Simulation summary

r2SCAN meta-GGA run on InGaZnO₄ in the amorphous state, In atom (with a share of the trapped electrons; neighbours O at 2.06, 2.31, 2.31 and 2.38 Å; nearest metal Zn at 2.86 Å; 1.63 Å from the defect) at an O vacancy (charge 0; the missing O was bonded to 3 In and 1 Zn; nearest metals Zn at 1.6 Å, In at 1.6 Å, In at 2.3 Å, In at 2.5 Å and Ga at 3.6 Å) (remark: not checked against measurements; a learned potential made the glass; with the core hole its sign may differ) finished: In 1s binding energy shift in the initial-state approximation, relative to the In mean in the pristine film = 0.68 eV, initial-state contribution to the In 1s binding energy shift, referenced to the same atom with no defect present = 0.41 eV